Calculated properties

Crystal	Case	Functional	Remark	Result
α-cristobalite SiO2(101) with 4.9 single silanols per nm²	etch step (*O)2(*S)SiF + HF(g) + NH3(g) → (*O)2SiF2 + *SH + NH3(g) (HF breaking the Si-S back bond, with NH3 as the proton's relay; S in place of one of the site's O neighbours), 1.63 nm² cell	HSE06-D3(BJ)//r2SCAN+rVV10 with a ωB97M-V cluster correction	r2SCAN+rVV10 missed its lab check on barriers; a proton is already shared or passed in the adsorbed state	barrier height ΔE‡ above the adsorbed pre-reaction complex 1.14 eV; overall reaction barrier, taken as the greatest climb from any state to a later one on the energy profile including desorption 1.43 eV
hydroxylated monoclinic-phase HfO$_{2}$(001) at 7.6 bridging OH per nm²	reaction O-H* + O-Si(SiCl3)Cl2* → (O)2Si(SiCl3)Cl* + HCl (later ligand exchange; following O-H* + Si2Cl6 → O-Si(SiCl3)Cl2* + HCl; the grafted Si is bonded to two O and one OH of the surface; SiCl3 = trichlorosilyl), periodic cell with a 1.06 nm² cross section	rev-vdW-DF2//r2SCAN+rVV10	r2SCAN+rVV10 missed its lab check on barriers; the products lie above the transition state; the saddle covers only part of the step; the saddle may be that of another motion	barrier height ΔE‡ 1.30 eV